| Formula | Space group | Case | Theory | Remark | Result |
|---|---|---|---|---|---|
| Sc4Ru | R-3m | - | DFT (PBEsol) | without LO-TO splitting | highest optical phonon frequency at Γ 272 cm^-1 |
| Ruddlesden-Popper SnSr2O4 | I4/mmm | at 3 gigapascals | hybrid DFT (HSE06) | - | V/N 14.5 Å^3/atom |
| tetragonal Co2PtSc | P4/mmm | ↑↑↓↓ spin order | DFT (PBEsol) | - | mean distance to the closest neighbouring atom 2.663 Å |
| SrPdAl | P-62m | - | PET-OMat-S (machine-learned potential) | - | C44 33.20 GPa; VRH Poisson's ratio 0.351; vL (polycrystal) 3.914 km s⁻¹; vt (polycrystal) 1.874 km s⁻¹; Debye temperature derived from elastic moduli 221.4 K |
| trigonal SnPb5S3Te3 | P3m1 | uniaxially strained by -1.2% along [0001] | hybrid DFT (HSE06) | - | theoretical band-gap energy 0.72 eV |
| hexagonal GaMo3C2 | P6_3/mmc | at the lattice parameters of V3GaC2 | DFT (r2SCAN) | - | mean density of states in a window of roughly ±0.4 eV centred on EF 0.622 states/eV per atom |
| tetragonal Al5CoTi2 | P4/mmm | at 3 gigapascals | DFT (PBEsol) | - | net spin moment 0.10 μ_B/atom |
| monoclinic InTlCl6 | C2 | biaxially strained by -3.6% in the (001) plane, cell otherwise fixed | HSE06+D3 | - | theoretical band-gap energy 3.89 eV |
| monoclinic NiCoGeSi | Pm | - | MACE-MPA-0 (machine-learned potential) | - | bulk modulus B0 164 GPa |
| tetragonal IrBa2O4 | I4/mmm | (001)-plane biaxial strain: +2% | PET-OMat-S (machine-learned potential) | - | strain-induced change in total energy 7.862 meV atom⁻¹; average in-plane stress (tensile positive) 3.697 GPa |
| rhombohedral Sn4Co3 | R-3m | - | DFT (PBEsol) | - | ρ_calc 9.262 g/cm^3; mean distance to the closest neighbouring atom 2.642 Å; lattice constant a 4.376 Å; lattice parameter c 21.13 Å; mean distance d_avg of the 8 nearest atoms from the Co site 2.678 Å |
| orthorhombic Al2CuNi | Imm2 | (001)-plane biaxial strain: +1% | AM05 | - | mean density of states in a window of roughly ±0.2 eV centred on EF 0.395 states/eV per atom; mean Fermi velocity ⟨vF⟩ 6.462 10⁵ m/s |